Calculations on Zn substituting for Pd (ZnPd) in Y$_2$CoPdC (#123) (1 of 6 replaced) with r2SCAN yield a density of states within about 0.4 eV of the Fermi level of 0.450 states/eV per atom.